First-principles data

Within DFT (LDA), Fe3NiB2 (iron nickel boride) (space group Fmm2) (-2% [001] uniaxial strain) is found to have a net magnetization of 0.92 μB/atom.